Simulation summary

We ran r2SCAN+rVV10 on Nb3RuCN2 in Immm and found that its volume is 11.6 Å³/atom. We ran rev-vdW-DF2 on SrMgZnGa2 in I-4m2 and found that its volume is 22.0 Å³/atom. When TaNi2B2 in I4/mmm (lattice fixed to that of HfNi2B2) is calculated with r²SCAN, the phonon-limited resistivity at 300 K is 18.9 μΩ cm. We ran PBEsol+DMFT on ordered Zr0.5Ti0.5Te2 in P2/m and found that its largest lasting moment of a d shell in the paramagnet is 0.120 μB, its largest instantaneous moment of a d shell is 1.535 μB and its mass enhancement of the quasiparticles is 1.099. We ran HSE on WC-type molybdenum monocarbide (+2% equibiaxial strain in (10-10)) and found that its volume is 10.4 Å³/atom. We ran r²SCAN on Cu2Si in Cmcm and found that its electron-phonon coupling constant λ is 0.269 and its electrons' mean free path at 300 K is 16.76 nm. When AlGaSe3 in Cc is calculated with HSE, the calculated band gap is 2.94 eV. When Mg4CuGa in I422 is calculated with optB86b-vdW, the calculated band gap is 0.00 eV. We ran r²SCAN on EuIn2O4I in P4/mmm and found that its largest spin moment on one atom is 6.082 μB. When Hg3ZnSe4 in I-42m is calculated with r²SCAN, the volume is 27.6 Å³/atom. We ran vdW-DF-cx on Si2Sn in P4/nmm (remark: doubtful: it includes the strain energy of another functional's geometry) and found that its formation energy is 0.27 eV/atom. When Hf2SnS2Se4 in P3m1 (-2% [11-20] uniaxial strain) is calculated with r2SCAN+D3(BJ), the lattice constant a is 3.722 Å, the lattice constant c is 18.42 Å, the density is 6.508 g/cm³, the mean distance to the nearest neighbour is 2.612 Å, the shortest distance from Se to its first shell of neighbours is 2.650 Å and the longest distance from Se to its first shell of neighbours is 2.688 Å.